Q: What does WC give for Sr₂Lu₂Cu₂Se₃S₃ (space group Cm) (remark: doubtful: it includes the strain energy of another functional's geometry)?
A: The mixing energy relative to SrLuCuSe₃ and SrLuCuS₃ in the Cmcm structure is 4.433 meV/atom.

Task: estimate the WC result for SrLuCuSe₂S (space group Cmc2₁) (remark: doubtful: it includes the strain energy of another functional's geometry).
Answer: mixing energy relative to SrLuCuSe₃ and SrLuCuS₃ in the Cmcm structure 12.90 meV/atom